Crystal, Space group, System, Method, Remark, ETS for N2 dissociation in RPBE [eV]
Hf3TiC4, "Pm-3m, No. 221", (100) facet, RPBE, "on the HfC side of (100), next to C and Hf, at a higher saddle than the lowest, with the bond at 1.29 Å", 2.29